Simulation summary

Calculations on the reaction O-SnMe3* + NH3 → O-SnMe2(NH2)* + CH4 (co-reactant's ligand exchange; following O-H* + SnMe4 → O-SnMe3* + CH4; the grafted Sn is bonded to one O of the surface) on α-cristobalite SiO2(101) with a single-silanol density of 4.9 nm⁻² (cell area 1.63 nm²) with transition-state theory on HSE06-D3(BJ)//r2SCAN+rVV10 (remark: r2SCAN+rVV10 missed its lab check on barriers; a higher saddle may lie on the way) yield a log10 of the number of barrier crossings per second per free site from the gas at 1 Torr and 100 °C of -13.0, a log10 of the number of barrier crossings per second per free site from the gas at 1 Torr and 200 °C of -9.9, a log10 of the number of barrier crossings per second per free site from the gas at 1 Torr and 300 °C of -7.8, a log10 of the number of barrier crossings per second per free site from the gas at 1 Torr and 400 °C of -6.4, a log10 of the rate constant (s⁻¹) for reaction from the adsorbed state at 100 °C of -11.2 and a log10 of the rate constant (s⁻¹) for reaction from the adsorbed state at 200 °C of -6.4.
Calculations on the reaction Si-H* + AlMe2Cl → Si-Me* + AlHMeCl (ligand's swap with surface hydrogen) on (2×1) dimer reconstruction of silicon (100) bearing one chemisorbed hydrogen atom on each dimer atom (cell area 1.18 nm²) with transition-state theory on rev-vdW-DF2//r2SCAN+rVV10 (remark: not checked against measurements) yield a log10 of the number of barrier crossings per second per free site from the gas at 1 Torr and 100 °C of -7.5, a log10 of the number of barrier crossings per second per free site from the gas at 1 Torr and 200 °C of -6.0, a log10 of the number of barrier crossings per second per free site from the gas at 1 Torr and 300 °C of -5.0, a log10 of the number of barrier crossings per second per free site from the gas at 1 Torr and 400 °C of -4.3, a log10 of the rate constant (s⁻¹) for reaction from the adsorbed state at 100 °C of -3.0 and a log10 of the rate constant (s⁻¹) for reaction from the adsorbed state at 200 °C of 0.0.
Calculations on the reaction GeCl2(g) + Cl* → GeCl3* (insertion in a surface bond) at a surface Ge atom on Cl-terminated Ge(110) (1.36 nm² supercell) with transition-state theory on HSE06-D3(BJ)//r2SCAN+rVV10 (remark: not checked against measurements; includes the strain of a crowded layer) yield a log10 of the number of barrier crossings per second per free site from the gas at 1 Torr, 300 °C of -6.1, a log10 of the number of barrier crossings per second per free site from the gas at 1 Torr, 400 °C of -5.1, a log10 of the number of barrier crossings per second per free site from the gas at 1 Torr, 500 °C of -4.3, a log10 of the rate constant in s⁻¹ from the adsorbed state at 300 °C of 1.1, a log10 of the rate constant in s⁻¹ from the adsorbed state at 400 °C of 2.6 and a log10 of the rate constant in s⁻¹ from the adsorbed state at 500 °C of 3.7.